First-principles data

formula & symmetry & functional & remark & theoretical energy of the lowest unoccupied state relative to the highest occupied state [eV] & highest spin moment of any atom [Bohr magnetons] \\
\hline
MnCaF$_{5}$ & C2/c, #15 & HSE & not the ground state & 3.101 & 3.445 \\